Computed values

With PET-OMat-S (machine-learned potential), we obtain for La3Ta2N3O4 in I-4m2, No. 119 (uniaxial strain ε = -0.75% along [110]) a strain energy of 0.350 meV/atom and a uniaxial stress σ (positive in tension) of -1.018 GPa.
Calculations on CdZnGa4O8 in C2/m (-0.5% biaxial strain in the (001) plane) with GFN1-xTB (tight binding) yield a strain energy of 0.305 meV/atom and an average of the two in-plane principal stresses (tension taken as positive) of -0.867 GPa.
Calculations on NbVO5 in Cm, No. 8 (under biaxial strain of +2.4% in the (010) plane) with optB88-vdW yield a strain energy of 9.084 meV/atom and an average of the two in-plane principal stresses (tension taken as positive) of 4.183 GPa.
Calculations on protoenstatite (magnesium metasilicate) (under biaxial strain of -2.4% in the (001) plane) with PET-OMAD-S+D3(BJ) (machine-learned potential) yield a strain energy of 9.759 meV/atom and an average of the two in-plane principal stresses (tension taken as positive) of -6.343 GPa.